At the r2SCAN+rVV10 level, the band of the symmetric N-H stretch of weakly hydrogen-bonded NH2 bonded to Si (2 modes per cell) at the reacting site after the step N-H* + HfI4 → N-HfI3* + HI on β-Si3N4(0001) with 6.0 NH2 and 6.0 NH per nm² (1.5 nm² cell) (remark: the product may have lower forms) shows a mean length of the bonds involved in the stretch of 1.013 Å, an axial component of the bond's Cartesian interatomic force constant of 40.6 eV/Å² and a H-bond length, H to I or N of 2.54 Å.
According to rev-vdW-DF2, the band of the symmetric C-H stretch of CH3 bonded to C (3 modes per cell) at the reacting site after the step O-H* + Si(OEt)4 → O-Si(OEt)3* + EtOH on amorphous InGaZnO₄ surface carrying 6.9 × 10¹⁴ OH/cm² (cell area 1.2 nm²) (remark: one small patch, and a learned potential made the glass; the product may have lower forms) has a mean length of the bonds involved in the stretch of 1.103 Å.
According to rev-vdW-DF2, the band of the antisymmetric Hf-Cl stretch of Cl bonded to Hf (one mode per cell) at the reacting site after the step Zn-O-H* + HfCl4 → Zn-O-HfCl3* + HCl (earlier: ZnMe2 binds at O-H and loses Me as CH4, then H2O replaces the grafted group's Me with OH, releasing CH4) on SiO₂(101) (α-cristobalite, 4.9 single silanols/nm²) (cell area 1.6 nm²) (remark: the product may have lower forms) has a mean length of the bonds involved in the stretch of 2.335 Å.
At the DFT-PBEsol level, the band of the Mo-O stretch of O bonded to Ge and Mo (one mode per cell) at the reacting site after the step MoO2Cl* → MoO2* + Cl* (earlier: MoO2Cl2 dissociates at its bond to Cl) on bare Ge(100), with buckled dimers (p(2×2)) (1.3 nm² cell) (remark: the product may have lower forms) shows a mean length of the bonds involved in the stretch of 1.872 Å.
According to DFT-PBEsol, the band of the Hf-Cl stretch of Cl bonded to Hf (mixed with the La-O stretch of O bonded to Hf and two La; one mode per cell) at the reacting site after the step HfCl4 → HfCl3* + Cl* on adsorbate-free hexagonal La₂O₃(0001) (cell area 1.2 nm²) (remark: other bonds also changed, which the equation doesn't show; the product may have lower forms) has a mean length of the bonds involved in the stretch of 2.372 Å.
According to r2SCAN+rVV10, the band of the Ta-N stretch of N bonded to two C and Ta (2 modes per cell) at the reacting site after the step Ta(NMe2)5 → Ta(NMe2)4* + NMe2* on bare Ru(0001) (1.0 nm² cell) (remark: the product may have lower forms) has a mean length of the bonds involved in the stretch of 2.083 Å, an axial component of the bond's Cartesian interatomic force constant of 11.1 eV/Å² and a relative contribution of the named vibration to the band of 25 %.
At the r2SCAN+rVV10 level, the band of the symmetric Mo-N stretch of NH2 bonded to two Mo (one mode per cell) at the reacting site after the step NH3 → NH2* + H* (NH3 dissociates at a bond to H) on clean Mo(110) (cell area 1.1 nm²) (remark: the product may have lower forms) shows a mean length of the bonds involved in the stretch of 2.170 Å and an axial component of the bond's Cartesian interatomic force constant of 7.6 eV/Å².
According to DFT-PBEsol, the band of the antisymmetric Mo-F stretch of F bonded to Mo and Rh (the lower in wavenumber of 2 such; one mode per cell) at the reacting site after the step MoF6 → MoF5* + F* on clean Rh(111) (cell area 1.0 nm²) (remark: the product may have lower forms) has a mean length of the bonds involved in the stretch of 2.020 Å.